First-principles data

[r2SCAN+rVV10] RbBiZn2Br8 [R-3]: quadrupole coupling size (Bi) = 6.89 MHz, highest NQR line (Bi) = 1.15 MHz, field gradient Vzz (Zn) = -4.46 ×10²¹ V/m², field gradient's asymmetry (Zn) = 0.00, quadrupole coupling size (Zn) = 13.2 MHz, highest NQR line (Zn) = 3.95 MHz
[r²SCAN] Sr3Pd6PtB2 [R-3m]: quadrupole coupling size (B) = 0.416 MHz, highest NQR line (B) = 0.208 MHz
[r2SCAN+rVV10] monoclinic Mg(SCN)2·4H2O [P21/c]: quadrupole coupling size (S) = 36.1 MHz, highest NQR line (S) = 18.1 MHz
[r²SCAN] tetragonal SnGaRh2Sr [P4/nmm]: quadrupole coupling size (Ga) = 17.0 MHz, highest NQR line (Ga) = 8.50 MHz, field gradient Vzz (Sn) = -5.33 ×10²¹ V/m², field gradient's asymmetry (Sn) = 0.00
[r²SCAN] hexagonal Ru2Ba5O9Cl2 [P63/mmc]: quadrupole coupling size (Cl) = 0.786 MHz, highest NQR line (Cl) = 0.393 MHz
[r2SCAN+rVV10] C17H11NO [P-1]: quadrupole coupling size (N) = 3.87 MHz, highest NQR line (N) = 3.12 MHz
[r²SCAN] tetragonal AlPt6Mn [P4/mmm]: quadrupole coupling size (Al) = 0.662 MHz, highest NQR line (Al) = 0.199 MHz
[r²SCAN] orthorhombic Al2Cu3La [Cmcm]: quadrupole coupling size (Al) = 2.53 MHz, highest NQR line (Al) = 0.725 MHz
[r2SCAN+rVV10] orthorhombic BiSb2Se4 [Cmcm]: quadrupole coupling size (Sb) = 95.0 MHz, highest NQR line (Sb) = 26.9 MHz
[r²SCAN] FeNi2GaN [P4/mmm]: quadrupole coupling size (N) = 0.541 MHz, highest NQR line (N) = 0.406 MHz
[r2SCAN+rVV10] orthorhombic InRbCsBr3 [Cmmm]: quadrupole coupling size (Rb) = 1.25 MHz, highest NQR line (Rb) = 0.697 MHz, field gradient Vzz (In) = 1.23 ×10²¹ V/m², field gradient's asymmetry (In) = 0.72, quadrupole coupling size (In) = 22.9 MHz, highest NQR line (In) = 3.65 MHz
[r²SCAN] Sc6Ge2AsS3 [C2/m]: quadrupole coupling size (As) = 4.94 MHz, highest NQR line (As) = 2.62 MHz
[r²SCAN] IrPtZnAl [P4mm]: quadrupole coupling size (Al) = 0.770 MHz, highest NQR line (Al) = 0.231 MHz
[r²SCAN] trigonal UCe2Li6N6 [P-31m]: quadrupole coupling size (N) = 0.361 MHz, highest NQR line (N) = 0.328 MHz
[r²SCAN] tetragonal NiTiZr [P4/nmm]: quadrupole coupling size (Ti) = 13.2 MHz, highest NQR line (Ti) = 2.82 MHz, field gradient Vzz (Ni) = -0.07 ×10²¹ V/m², field gradient's asymmetry (Ni) = 0.00, quadrupole coupling size (Ni) = 0.276 MHz, highest NQR line (Ni) = 0.138 MHz
[r²SCAN] orthorhombic GaCuPd14 [Amm2]: quadrupole coupling size (Ga) = 10.8 MHz, highest NQR line (Ga) = 5.56 MHz
[r2SCAN+rVV10] Hg3As2Br2 [P-1]: quadrupole coupling size (Br) = 219 MHz, highest NQR line (Br) = 110 MHz
[r2SCAN+U+rVV10] monoclinic CrInRbCl6 [C2]: quadrupole coupling size (In) = 75.0 MHz, highest NQR line (In) = 11.8 MHz, field gradient Vzz (Cr) = -7.42 ×10²¹ V/m², field gradient's asymmetry (Cr) = 0.04, quadrupole coupling size (Cr) = 26.9 MHz, highest NQR line (Cr) = 13.5 MHz
[r²SCAN] cubic Ni2V4N [Fd-3m]: quadrupole coupling size (N) = 0.113 MHz, highest NQR line (N) = 0.089 MHz
[r²SCAN] monoclinic CaAg2TlF8 [P2/m]: quadrupole coupling size (Ca) = 1.13 MHz, highest NQR line (Ca) = 0.234 MHz
[r²SCAN] monoclinic GaBa4O [P21/m]: quadrupole coupling size (O) = 1.05 MHz, highest NQR line (O) = 0.282 MHz
[r²SCAN] KNaEuTaO5 [P4/nmm]: quadrupole coupling size (Na) = 1.92 MHz, highest NQR line (Na) = 0.961 MHz, field gradient Vzz (Ta) = 24.0 ×10²¹ V/m², field gradient's asymmetry (Ta) = 0.00, quadrupole coupling size (Ta) = 1839 MHz, highest NQR line (Ta) = 394 MHz
[r²SCAN] double perovskite SnMgLa2O6: quadrupole coupling size (Mg) = 0.564 MHz, highest NQR line (Mg) = 0.152 MHz, field gradient Vzz (Sn) = -1.46 ×10²¹ V/m², field gradient's asymmetry (Sn) = 0.87
[r2SCAN+rVV10] triclinic C24H23NO5S [P1]: quadrupole coupling size (S) = 26.3 MHz, highest NQR line (S) = 13.6 MHz
[r²SCAN] tetragonal SnMg2Sc [P4/mmm]: quadrupole coupling size (Mg) = 5.28 MHz, highest NQR line (Mg) = 1.47 MHz, field gradient Vzz (Sn) = 12.9 ×10²¹ V/m², field gradient's asymmetry (Sn) = 0.00
[r²SCAN] orthorhombic GaAuTi2 [Cmmm]: quadrupole coupling size (Ga) = 35.2 MHz, highest NQR line (Ga) = 17.7 MHz
[r2SCAN+rVV10] tetragonal GaInMgSe4 [I-4]: quadrupole coupling size (In) = 0.638 MHz, highest NQR line (In) = 0.106 MHz, field gradient Vzz (Ga) = 1.46 ×10²¹ V/m², field gradient's asymmetry (Ga) = 0.00, quadrupole coupling size (Ga) = 6.02 MHz, highest NQR line (Ga) = 3.01 MHz
[r²SCAN] orthorhombic ordered Ba0.5Ca0.5Au [Amm2]: quadrupole coupling size (Ca) = 1.13 MHz, highest NQR line (Ca) = 0.241 MHz
[r2SCAN+rVV10] cubic BaGe2S5 [Fd-3m]: quadrupole coupling size (Ge) = 24.1 MHz, highest NQR line (Ge) = 4.01 MHz
[r²SCAN] tetragonal CrCs2H5 [P4/mmm]: quadrupole coupling size (Cr) = 37.6 MHz, highest NQR line (Cr) = 18.8 MHz
[r²SCAN] monoclinic LaBa2TeO6 [C2/m]: quadrupole coupling size (La) = 18.1 MHz, highest NQR line (La) = 3.69 MHz, field gradient Vzz (Te) = -0.48 ×10²¹ V/m², field gradient's asymmetry (Te) = 0.17
[r²SCAN] monoclinic GaPt2Zr2 [C2/c]: quadrupole coupling size (Ga) = 8.26 MHz, highest NQR line (Ga) = 4.28 MHz